Computed values

r2SCAN+rVV10 gives Pca2₁ ZrO2 with 12.5% Y on cation sites, compensated by vacancies on 3.12% of O sites ((111)-oriented film at +2% biaxial strain, single Zr28Y4O62 special quasirandom structure) (remark: the polar phase is strongly distorted; a more distorted form of the stress-free polar phase is lower) an Y effective coordination number of 6.9.
r2SCAN+rVV10 predicts that monoclinic (P21/c) HfO2 with Y on 3.12% of the cation sites and V on 3.12% of the cation sites (stress-free, one quasi-random Hf30YVO64 cell) has an Y effective coordination number of 6.8, an average first-shell bond length of Y of 2.243 Å, a Hf effective coordination number of 6.7, an average first-shell bond length of Hf of 2.125 Å, a V effective coordination number of 4.4 and an average first-shell bond length of V of 1.862 Å.